Li2MgCl4 [P4122, #91]
functional: a search for hops corrected in HSE06 (with a learned potential, which alone relaxed some or all structures)
V_Mg hopping barrier E_mig for the easiest percolating pathway at the HSE06 level: 0.85 eV

Li2ScHfN3 [P21/m, #11]
functional: r²SCAN
formation energy with respect to competing phases: 4 meV atom⁻¹

MgHgAl(10-10) surface [P-3m1, #164]
functional: r²SCAN
surface energy γ: 0.38 J m⁻²

CuPdVO6 [P-421m]
functional: r²SCAN
atomic volume: 10.0 A^3/atom

Ba2ZnPoO6 [Fm-3m, #225]
functional: r²SCAN
bulk elastic modulus: 123 GPa

Ti8Ir4PtAu3Zn2 [Amm2, #38]
functional: r²SCAN
remark: the magnetic order is undecided
maximum atomic magnetic moment μ_max: 0.72 Bohr magnetons
μ0M: 0.00 T
abs((N_↑ − N_↓)/(N_↑ + N_↓)) at EF: 0.00 %
min(E_non-FM) − EFM: -2 meV per magnetic atom

BeThN2 [P21/c]
functional: r²SCAN
density ρ: 9.06 g/cm^3
formation energy with respect to competing phases: 98 meV atom⁻¹
atomisation energy per atom: 6.31 eV per atom
experimental value: BeThN2 (hexagonal): density = 9.464 g/cm³ (X-ray density)

LaNiAl [P-62m, #189]
functional: r²SCAN
density ρ: 6.20 g/cm^3
formation energy with respect to competing phases: 39 meV atom⁻¹
atomisation energy per atom: 4.55 eV per atom
DOS at the Fermi level: 0.78 per eV per atom

Mo8Tc16AlSi7H [Cm, #8], spin-restricted
functional: r²SCAN
density ρ: 9.44 g/cm^3
atomisation energy per atom: 5.85 eV per atom
DOS at the Fermi level: 0.397 per eV per atom

ScTiN2(10-14) surface [R-3m, #166]
functional: RPBE
RPBE adsorption energy of H: 0.57 eV
RPBE adsorption energy of OH: -0.68 eV
ΔE(*H) − ΔE(*OH) (GGA-RPBE): 1.25 eV

RuC2O2Cl2 [C2/c, #15]
functional: r²SCAN
magnetic moment: 0.00 μ_B/atom

Ti7V8BO28 [P1, #1]
functional: r2SCAN+U
elastic shear modulus: 57 GPa
elastic modulus (E): 151 GPa

PbSn3O8(20-1) surface [P2/m, #10]
functional: r2SCAN+rVV10
surface energy γ: 1.42 J m⁻²

Sr2Mg12Mn4Rh9Pd8 [P-3m1, #164], orbitals: Mg Mn Pd Rh Sr
functional: r2SCAN+rVV10
theoretical isolated monolayer bandgap: 0.00 eV

BeGeN2 [P21, #4]
functional: an optimally tuned hybrid (PBE-based)
optimally tuned αSR: 25.1 %
spread Ω of the Wannier function used in the optimal tuning: 1.27 Å²

Mg3BeGa5(11-22) surface [P321, #150], slab: large
functional: BEEF-vdW, on RPBE's structures
BEEF-vdW chlorine adsorption energy E_ads: -2.06 eV
OH adsorption energy (BEEF-vdW): -1.83 eV
ΔΔE_ads(Cl − OH) from DFT with BEEF-vdW: -0.23 eV